Calculated properties

TaN (tantalum(III) nitride) in No. 187, interstitial beryllium atom by PBEsol on r2SCAN geometries (remark: not checked against measurements) -> dissolution energy of Be, referenced to bulk Be 3.04 eV
zircon-type hafnium(IV) silicate, yttrium incorporated on the hafnium sublattice paired with phosphorus incorporated on the silicon sublattice, ground-state configuration in each charge state by HSE (remark: not checked against measurements) -> P_min (q = 0), lowest principal value of the elastic dipole tensor P_ij (P > 0 for expansion) 5.7 eV, median of the three elastic dipole tensor eigenvalues for the defect with charge 0 (positive when the crystal tends to expand) 10.8 eV, elastic dipole tensor, max. principal value (q = 0, > 0 for expansion) 10.8 eV
TiSi2 in Fddd, dissolved V, rich limits set by the pure elements or spontaneous vacancies, ignoring other compounds by r²SCAN (remark: not checked against measurements) -> Ti-rich equilibrium activation enthalpy of interstitial diffusion, with its most stable site as the zero of energy 2.82 eV, Si-rich equilibrium activation enthalpy of interstitial diffusion, with its most stable site as the zero of energy 4.41 eV
α-Al₂O₃(0001), hydroxylated, 15.3 bridging OH groups/nm², reaction W(CO)6 → W(CO)5* + CO (neutral ligand's displacement), slab model with a 1.37 nm² lateral cell by transition-state theory on HSE06-D3(BJ)//r2SCAN+rVV10 (remark: not checked against measurements; a lower path may exist) -> log10(rate/s⁻¹) per free site from the gas at 1 Torr, 100 °C -13.1, log10(rate/s⁻¹) per free site from the gas at 1 Torr, 200 °C -10.1, log10(rate/s⁻¹) per free site from the gas at 1 Torr, 300 °C -8.1, log10(rate/s⁻¹) per free site from the gas at 1 Torr, 400 °C -6.7, log k (base 10, s⁻¹) referenced to the adsorbed state, T = 100 °C -7.9, log k (base 10, s⁻¹) referenced to the adsorbed state, T = 200 °C -3.4
rutile tin(IV) oxide in No. 136, calcium incorporated on the tin sublattice, charge +1, spin 3/2, about Cs symmetry, nucleus: Sn with 6 O at 1.98 to 2.13 Å, 2.13 Å from the atom with the most spin by HSE (remark: the ground state is unsure; the isotropic part lacks core polarization) -> isotropic ¹¹⁹Sn hyperfine coupling constant A_iso 40.7 MHz, anisotropic ¹¹⁹Sn hyperfine coupling constant b (A∥ = a + 2b) 1.40 MHz
Pt₂Si (diplatinum silicide) in No. 139, unsupported (101) film with a thickness of 0.66 nm, made, 6 atomic planes, both surfaces ending in Pt 0.82 Å above the adjacent Si plane as cut by RPBE on rescaled r2SCAN geometries (remark: this method missed its lab check on elements' work functions) -> WF 4.81 eV
SiBr₄* dissociation to SiBr₃* + Br* over Si-precovered, Si-terminated Mo₃Si(110) (11.8 adatoms/nm²), slab area 1.35 × 10⁻¹⁴ cm² per cell by r2SCAN+rVV10//rev-vdW-DF2 (remark: the same calculation in rev-vdW-DF2 missed its lab check on clean surfaces' barriers; the surface itself rearranges; the saddle is mainly another motion than the bond's breaking) -> reverse E_a relative to isolated adsorbed products 1.77 eV
O vacancy occupied by a single H atom in amorphous In-Sn-Zn-O (In:Sn:Zn = 1:1:1), defect charge +1, H lying 2.60 Å from the closest O and bound to Sn at 1.88 and 2.34 Å and to In at 2.36 Å by r²SCAN (remark: a learned potential made the glass; this method's wavenumbers just missed their lab check) -> highest harmonic wavenumber of H 1340 cm⁻¹, H Bader charge -0.49 e
Ru GB diffusion in fcc Cu (along the Σ3(112)[11̄0] STGB) by RPBE (remark: the same calculation in r2SCAN missed its lab check) -> energy difference between substitutional Ru and the most stable state of Ru there 0.00 eV, energy of the Ru–vacancy complex on Cu sites above the most stable Ru configuration there 0.66 eV, ΔE_int for Ru (interstitial or interstitialcy, relative to the most stable Ru state there) 1.11 eV
corundum-type gallium sesquioxide, rhenium incorporated on the gallium sublattice by DD-RSH-CAM -> E_ZPL (electron capture, initial charge +2) 3.11 eV, relaxation energy E_rel (electron capture, initial charge +2) 1.14 eV, avg. phonon energy (e⁻ capture at q = +2) 86 meV, lower limit on the Huang–Rhys factor for electron capture by a center of charge +2 13.3, classical ΔE_b for nonradiative electron capture at charge +2 0.86 eV, luminescence band maximum for radiative capture of an electron by the defect with charge +2 1.97 eV
α-cristobalite SiO2(101) with 4.9 single silanols per nm², etch step (*CH2)SiF3 + HF(g) + NH3(g) → *CH3 + NH3(g) + SiF4(g) (HF breaking the last Si-C back bond, with NH3 as the proton's relay), 1.63 nm² cell by HSE06-D3(BJ)//r2SCAN+rVV10 (remark: r2SCAN+rVV10 missed its lab check on barriers; a barrierless path may exist; a higher saddle may lie on the way; the saddle covers only a later part of the step; the saddle covers only part of the step) -> reverse activation barrier with respect to the adsorbed final state 1.58 eV
IrAl in Pm-3m, Ag on Al's site by PBEsol on r2SCAN geometries (remark: not checked against measurements; may not be converged with the cell's size) -> heat of solution of silver (references: bulk Ag and bulk Al) 2.40 eV
O dangling bond (backed by one Al and one H) near the interface of amorphous Al2O3 on monolayer WSe2, 0.9 Å into the amorphous Al2O3 from interface 2, total charge 0, reaction: O-H + H′2 → O-H′ + HH′ by r2SCAN+rVV10 + transition-state theory with a kT/h prefactor (remark: one path at one site in one model; an end point may not be fully relaxed; not checked against measurements) -> base-10 logarithm of the zero-point-corrected forward rate in s⁻¹ at 125 °C -5.7, base-10 logarithm of the zero-point-corrected forward rate in s⁻¹ at 400 °C 2.1, log10 of the ZPE-corrected reverse rate constant in s⁻¹ at 125 °C -5.7, log10 of the ZPE-corrected reverse rate constant in s⁻¹ at 400 °C 2.1
short-circuited Ru(0001)/HfO₂(111)/Ru(0001) capacitor with a polar Pca2_1 film, 6 cation planes thick, hcp Ru strained to fit the film, abrupt single-domain model, polarization counted from cubic fluorite, with 1/2 O added and 1/2 H added for each outermost cation at its top interface, polarized toward the top interface, at the interface that the polarization points toward by r2SCAN+rVV10 (remark: not checked against measurements) -> film–electrode spacing, measured from the outermost cations to the first electrode plane 3.07 angstrom, buckling Δz of the first electrode plane 0.21 angstrom, areal charge density σ of the nearer electrode half from Bader analysis 4.40 e/nm², average atoms-in-molecules (AIM) charge q(H) of the film's outermost hydrogen -0.31 e, average atoms-in-molecules (AIM) charge q(O) of the film's outermost oxygen -1.20 e, maximum height of the film's H atoms above its outermost cation plane 2.21 angstrom
N₂O* → N₂* + O* on Rh(111) precovered with 9.9 O/nm², slab area 1.01 × 10⁻¹⁴ cm² per cell by harmonic transition-state theory on rev-vdW-DF2 (remark: this method missed its lab check on clean surfaces' barriers; the layer rearranges into a higher form than its reference, and a lower one may exist; the barrier may be far too high, as the path may not begin at the reactant's lowest pose; the search may have missed a lower arrangement of the layer) -> base-10 logarithm of the per-site reverse rate constant in s⁻¹ at 300 °C and unit coverages -9.6
cleavage of the Sn–O bond by H₂O₂ (O–O bond retained) in water for the Sn(OH)₃-OSn(OH)₃ cluster model of SnO₂, 1 M etchant, 3 more waters treated explicitly, bond from the metal to the incoming group forms first by ωB97M-V/SMD//B3LYP-D4 (remark: this method missed its lab check; includes the metal's uptake of water; the metal may hold too few waters; forms with a further bridge, which can be much lower, were left out) -> ΔG of the second intermediate vs. separated reactants (bond intact, new ligand other than H2O on the metal, 25 °C) -79.0 kJ/mol, G_rel of the 3rd TS (Sn-O bond-breaking step, T = 25 °C, zero at isolated reactants) -38.5 kJ/mol, ΔG of the product complex vs. separated reactants (25 °C) -51.5 kJ/mol
anatase TiO₂(001) hydroxylated to 4.7 terminal OH groups/nm², surface Ti atom (bonded to 5 O, and to O of the adsorbate; 1.5 Å below the adsorbate-free surface's top heavy atom) beside the adsorbed product of the step O-TiCl3* + H2O → O-TiCl2(OH)* + HCl (earlier: TiCl4 binds at O-H and loses Cl as HCl), surface coverage 0.78 nm⁻² by HSE06 ΔSCF on r2SCAN+rVV10 geometries (remark: its lab check passed, but had no case like this; the real surface's full reconstruction is left out; the product may have lower forms; less sure for a transition metal in a compound) -> Ti 2p3/2 core-level shift with respect to the substrate line 0.11 eV
GaN (gallium mononitride), iron incorporated on the gallium sublattice paired with boron incorporated on the gallium sublattice, charge -1, spin 2, about C1 symmetry, nucleus: Ga with 4 N at 1.91 to 1.97 Å, 3.23 Å from the atom with the most spin, mean of 2 alike by DD-PBE0 on HSE06 geometries (remark: the isotropic part lacks core polarization) -> isotropic hf interaction constant a of ⁶⁹Ga 8.23 MHz, dipolar hyperfine coupling T(⁶⁹Ga) (A∥ = A_iso + 2T) 0.69 MHz
TiN (titanium(III) nitride) in No. 225, vacancy-assisted bismuth migration, substitutional on the N site, paired with V_N by PBEsol on r2SCAN geometries (remark: not checked against measurements; activation energies built on it missed their lab check) -> 3D migration barrier 2.95 eV, maximum saddle-point energy of the dopant-moving jumps, with the lowest dopant–vacancy pair as zero 1.97 eV
clean (111) surface of Ir, reaction OMe* → O* + CH3* (ligand's decomposition on a metal; following MeOH → OMe* + H), slab model with a 1.02 nm² lateral cell by r2SCAN+rVV10 -> TS bond length of the O–C bond that is cleaved 1.87 angstrom, lower bound on the imaginary frequency of the transition state 648 cm⁻¹
MgO in Fm-3m, Pd migration by the interstitial mechanism, path: the lowest for long-range travel, charge 0 by HSE (remark: not checked against measurements) -> activation barrier for hopping 0.33 eV, migration volume (positive if pressure raises the barrier) 0.5 Å^3, dE_m/dε for in-plane biaxial strain, (001) plane (ε > 0 in tension, min. over orientations) -36 meV/%, dE_m/dε for in-plane biaxial strain, (001) plane (ε > 0 in tension, max. over orientations) 50 meV/%, lower limit over orientations of the slope of hopping barrier versus tensile strain, uniaxial loading along [110] -25 meV/%, maximum strain derivative of the migration barrier over orientations, uniaxial stress along [110] (tensile strain positive) 42 meV/%
MoP in P-6m2, free-standing 0.65 nm thick (11-20) film, 4 atomic layers, with 5.6 N atoms/nm² adsorbed in an ordered layer on the top face by r²SCAN (remark: not checked against measurements; magnetic here, unlike the bulk, perhaps spuriously) -> [E(slab + n N) − E(slab) − (n/2) E(N₂)]/n without ZPE -0.48 eV
Ga-Zn-O in the amorphous phase (Ga:Zn at. ratio 2:1), O atom (bonded to 2 Ga and 1 Zn; 3.13 Å from the defect) at an O vacancy holding one H (charge -1; as H on metal; the missing O was bonded to 2 Ga and 1 Zn; nearest metals Ga at 1.4 Å, Zn at 1.8 Å, Ga at 2.2 Å, Ga at 3.1 Å and Ga at 3.2 Å) by LAK on r2SCAN geometries (remark: such values missed their lab check; a learned potential made the glass; metals trap two of the electrons) -> ¹⁷O NMR quadrupolar coupling parameter C_Q 3.93 MHz
Y solute at the Σ19 (116)/[11̄0] symmetrical tilt grain boundary of bcc Mo, solute coverage of one atom per 0.61 nm² by r²SCAN (remark: only its sign was checked against measurements) -> ΔW_sep per solute atom (Rice-Wang), solute at the most stable site of either fracture surface, negative for embrittlement -0.92 eV, segregation-induced change in ideal work of fracture per unit area, solute at its most stable site on either fracture surface -0.24 J m-2
amorphous In-Ga-Zn oxide (In:Ga:Zn = 2:1:2), Ga atom (bonded to 4 O; 2.94 Å from the defect) at an O vacancy holding two H (charge +2; as one H on metal and a hydroxyl; the missing O was bonded to 3 In and 1 Zn; nearest metals Zn at 1.9 Å, In at 2.1 Å, In at 2.2 Å, Ga at 3.7 Å and In at 3.8 Å) by HSE06 on r2SCAN geometries (remark: such values missed their lab check; a learned potential made the glass) -> ⁷¹Ga NMR quadrupolar coupling parameter C_Q -10.9 MHz
β-Si₃N₄(0001) with NH₂ and NH coverages of 6.0 and 6.0 nm⁻², etch step (*N)2(*NH)SiF + HF(g) + H2O(g) → (*N)2SiF2···*NH2 + H2O(g) (HF adding across the Si-N back bond (to *NH), with H2O as the proton's relay; biaxially strained by -2%), simulation box with 1.44 nm² in-plane area by r2SCAN+rVV10 -> highest occupied orbital energy of the initial slab on the absolute vacuum scale -4.36 eV, vacuum-aligned LUMO level of the starting slab -0.57 eV
adsorbate-free Ru(101̄0) surface, ordered monolayer of the carboxylic acid C5H10O2 (R-COOH → RCOO* + ½ H2, R = butyl) by r2SCAN+rVV10 on rev-vdW-DF2 geometries (remark: not checked against measurements; a small difference, which magnifies errors) -> differential reaction energy per molecule from 3.49 to 4.36 molecules/nm² (negative = favorable) -2.3 eV
the gas-phase dissociation VCl3(NEt2) → VCl3 + NEt2 by PBE0-D3(BJ)//ωB97X-D3(BJ) (remark: not checked against measurements) -> BDE at 0 K 2.67 eV
tetragonal germanium(IV) oxide, nitrogen incorporated on the oxygen sublattice paired with aluminum incorporated on the germanium sublattice, charge +1, spin 1/2, about C1 symmetry, nucleus: O with 3 Ge at 1.88 to 1.92 Å, 2.98 Å from the atom with the most spin by HSE (remark: this charge is never the stable one) -> ¹⁷O isotropic hyperfine coupling constant -2.14 MHz, uniaxial hyperfine constant b of the oxygen-17 nucleus (A∥ = a + 2b) -1.71 MHz, C_Q(¹⁷O) 8.01 MHz, η_Q 0.29, integrated spin magnetization in the atom's Voronoi volume 0.009 electrons, atomic p spin population ρ_p (PAW sphere) 0.007 electrons
monoclinic hafnium(IV) oxide, interstitial hydrogen atom paired with tungsten incorporated on the hafnium sublattice, charge +1, spin 1, about C1 symmetry, nucleus: O with 1 H at 0.98 Å, 1 W at 2.15 Å and 2 Hf at 2.20 to 2.25 Å, 2.15 Å from the atom with the most spin by r2SCAN on HSE06 geometries -> C_Q(¹⁷O) -6.06 MHz, integrated spin magnetization in the atom's Voronoi volume 0.043 electrons
amorphous In-Ga oxide (In:Ga = 1:1), O atom (bonded to 2 In and 1 Ga; 3.45 Å from the defect) at an O vacancy (charge +2; the missing O was bonded to 1 In and 2 Ga; nearest metals Ga at 2.2 Å, Ga at 2.3 Å, In at 2.5 Å, Ga at 2.8 Å and Ga at 3.6 Å) by r²SCAN (remark: not checked against measurements; a learned potential made the glass; without the cell's charged background, about 0.2 eV higher per unit of positive charge; with the core hole its sign may differ) -> O 1s binding energy shift in the initial-state approximation, relative to the O mean in the pristine film 0.28 eV, initial-state O 1s core-level shift (CLS) from the same atom's binding energy in the pristine structure 0.38 eV
a single Bi adatom at an A step (with a square microfacet) of Pt(111) by RPBE (remark: the same calculation in r2SCAN+rVV10 missed its lab check on metal adatoms) -> adsorption energy of the adatom attached to the step from the lower terrace, free-atom reference (negative = bound) -4.325 eV